Formula; Symmetry; System; experiment; Functional; Remark; Theoretical band gap [eV]
KDyO2; R-3m; -; -; HSE; 4f levels left out; 5.53
MoSi2-type Hf2Cu; -; -; -; r2SCAN+rVV10; -; 0.00
LaIr3B2; P6/mmm; -; band gap 0 eV (CaCu5 type (hP6), a metal, no gap); r²SCAN; -; 0.00
ScInS3; Fddd; -; -; HSE06 with spin-orbit coupling; -; 2.15
Sc2AgAl; P4/mmm; -; -; r²SCAN; -; 0.00
MnN; F-43m; -; -; HSE; -; 0.00
CaPd6In6; Immm; -; -; r²SCAN; -; 0.00
CuGeAsTe; Pca2_1; -; -; r2SCANh; -; 0.37
Cd3BeTe4; I-42m; -; -; r2SCAN+rVV10; -; 1.68
GaAl4Sb5; Imm2; -; Al0.8Ga0.2Sb (alloy, F-43m): band gap 1.49 eV (300 K, cast ingot, p-type 8.6e17 to 2.8e18 cm-3, optical); r2SCAN+rVV10; -; 1.28
Sr3TeO6; P2_1/c; -; -; r2SCAN+rVV10; -; 4.12
Sn2MoO6; P4_2/mnm; -; -; HSE; -; 1.91
Cu2BeGeS4; I-4; -; -; r2SCANh; -; 2.09
MgAl2O4 spinel; -; -; -; HSE; -; 7.23
Ba2Fe2OS2F2; I4/mmm; -; -; r2SCANh; -; 2.21
SbS2; C2/m; -; -; G0W0 with spin-orbit coupling; -; 1.73
NaErP2S6; P-1; -; -; HSE; 4f levels left out; 3.57
Ag7PbCd4Ge4S16; P1; -; -; r2SCANh; -; 0.55
Cd(H2PO3)2·H2O; P-1; -; -; HSE; -; 6.98
AlS; R3m; -; -; DD-r2SCANH; -; 2.80
C14 Laves phase KAu2; P6_3/mmc; -; -; r²SCAN; -; 0.00
Ag2S; Cmcm; -; Ag2S (low-temperature monoclinic, P21/c): band gap 1.0 eV (298 K); DD-r2SCANH with spin-orbit coupling; -; 2.21
Ca8BiIn15O32; R-3m; -; -; r2SCANh; -; 2.49
Ag4SiO4; P4_2/n; start: HSE06; -; GW (G₀W₀@HSE06); -; 2.73